Calculated properties

According to GGA-PBEsol, CoRuNi₂Cu₈ in I4/mmm has a lowest ω_opt(Γ) (< 0 if imaginary) of 91.34 cm⁻¹.
According to HSE06, MgSiO3 in P21/c (+1% biaxial strain in the (100) plane) has a conduction-band effective mass of 0.43 m₀.